AM05 gives SrTe3 (P-421m, #113) a calculated band gap of 0.6 eV.

SevenNet-0 (machine-learned potential) gives Ga5Ge (Cmmm, #65) a shear modulus (Hill average) of 2.34 GPa, a Young's modulus (Hill average) of 6.90 GPa, a Poisson's ratio (Hill average) of 0.476, a longitudinal speed of sound in a polycrystal of 2.905 km/s, a transverse speed of sound in a polycrystal of 0.621 km/s and an elastic Debye temperature of 78.86 K.

PBEsol predicts that Ti3W (Cmcm, #63) has a density of states within about 0.4 eV of the Fermi level of 1.515 states/eV per atom.

vdW-DF-C09 predicts that neutral O_i in Ca2YCu2 (P4/mbm, #127) (simulation box of 30 atoms) has a density of states within about 0.4 eV of the Fermi level of 0.730 states/eV per atom.

MGGAC gives the (001) inverse trirutile Cr2TeO6 surface (film 18.3 angstroms in thickness) a net moment of 0.6 μB/atom.

r²SCAN+D3(BJ) gives Re_Si in orthorhombic SiSe2 (sublattice concentration 1/16) a net spin moment of the cell of 1 μB and a largest spin moment on one atom of 0.573 μB.

r2SCAN predicts that C substituting for N (site 1 of 3) in InGa3Al2N6 (C2) (1 in 18) has a lattice constant a of 10.15 Å, a lattice constant b of 4.573 Å, a lattice constant c of 6.379 Å, a mean distance from the doped site to its 4 nearest neighbours of 2.020 Å and a change in volume per atom of 0.726 %.

mBEEF gives the (100) NaBaAgSnSe4 surface (I-4, #82) (film 7.4 angstroms in thickness) an electron affinity of 3.8 eV.

HISS gives the (11-20) FeCo7 surface (P-6m2, #187) (film 3.7 angstroms in thickness) a net moment of 2.1 μB/atom.

PET-OMAD-S (machine-learned potential) gives RhPt2Sn4 (R-3m, #166) an energy of formation of -0.5 eV/atom.

SevenNet-l3i5 (machine-learned potential) predicts that RbAlO2 (I-42d, #122) (remark: without LO-TO splitting) has a top optical phonon of 849 cm-1.

BEEF-vdW predicts that Ti5V3O16 (P1, #1) (remark: doubtful: it includes the strain energy of another functional's geometry) has an energy of formation of -2.8 eV/atom.

r2SCAN gives neutral N_Hf in HfMoN2 (P-6m2, #187) (simulation box of 32 atoms) a mean outward shift of the defect site's first shell of neighbours of -0.357 Å and a largest shift of a host atom of 0.657 Å.

SCAN+rVV10 gives neutral V_Al in CoPtNi2Al4 (I4/mmm, #139) (32-atom simulation cell, with respect to the elemental phases) (remark: doubtful: it includes the strain energy of another functional's geometry) a defect formation energy of 2.9 eV.

LDA predicts that Ti5Zn4Al (P4/mmm, #123) (remark: doubtful: it includes the strain energy of another functional's geometry) has an energy of formation of -0.3 eV/atom.

r2SCAN gives Pt substituting for Pd in TiPdSi (Pnma) (1 in 8) a substitution energy of -0.6 eV.

PBEsol gives Mg_Ge in orthorhombic perovskite ZnGeO3 (sublattice concentration 1/8) a substitution energy of 1.3 eV.

HSE06 gives neutral V_Pt (site 2 of 7) in Pt7PdGe2Si6 (Pm, #6) (simulation box of 32 atoms) a density of states within about 0.4 eV of the Fermi level of 0.200 states/eV per atom.

PBEsol predicts that neutral Sn_Ga (5-fold site) in Sr2Rh4Ga3Sn (P-4m2, #115) (30-atom simulation cell, with respect to the elemental phases) has a defect formation energy of 0.0 eV.

LDA gives the (110) Co3CuAl4 surface (P4/mmm, #123) (film 4.0 angstroms in thickness) a density of states within about 0.2 eV of the Fermi level of 1.076 states/eV per atom.

LDA gives a sheet of TiTe (P4/nmm) (3 layers) a work function of 4.0 eV.

r2SCAN predicts that S substituting for Br in CsRbBrI (P4/mmm) (1 in 8) has a lattice constant a of 5.284 Å, a lattice constant c of 7.309 Å, a mean distance from the doped site to its 6 nearest neighbours of 3.673 Å and a change in volume per atom of -0.356 %.

r2SCAN predicts that the (110) surface of Sr5CaZn4 (P4/mmm) (5.4 Å film) has a calculated band gap of 0.0 eV.

HSE06 predicts that Ga_Zn (next to 2 Cu and 10 Zn) in CuZn8 (I4/mmm, #139) (sublattice concentration 1/24) has a substitution energy of 0.1 eV.